Simulation summary

the study of adsorption in the RPA (on RPBE's orbitals and r²SCAN's structures) gives orthorhombic Cu3BaO4 (110) in #65 (sites: 1) an E_ads(H) from the RPA of -1.29 eV. r²SCAN+rVV10 gives orthorhombic Au2CuSr3 in #63 an E_f of -0.5 eV per atom. HSE06 hybrid DFT gives monoclinic titanium(IV) carbonate (Ti(CO3)2) in #14 a computed minimum direct energy gap of 3.59 eV. r²SCAN+rVV10 gives tetragonal Y3SbTe2 in #139 a computed E_gap of 0.0 eV. r2SCAN meta-GGA gives Tm2O2Se in P-3m1 (remark: 4f moments left out) a net magnetic moment μ of 0.0 μB/atom. r2SCAN meta-GGA predicts that the (10-1) surface of Sc3AsTe2 in C2/m has a H2O adsorption energy ΔE_ads in the molecular state from r2SCAN of -0.85 eV. r2SCAN meta-GGA predicts that orthorhombic SnTl2Li2Te4 in #42 has a r2SCAN high-frequency relative permittivity of 9.73. r2SCAN meta-GGA gives a neutral Mn vacancy in MnFeSi2 in P21 (Mn-rich) an E_form of 1.1 eV.